Computed values

Compound  Space group  System  Method  Remark  Result
Hg3STe3Zn  R3m, no. 160  +1.2% biaxial strain in the (11-20) plane  HISS  -  calculated VBM–CBM gap 0.75 eV
ordered Be2Si0.5Ge0.5  R-3m, no. 166  -  DFT (PBEsol)  without LO-TO splitting  highest optical phonon frequency at Γ 530 1/cm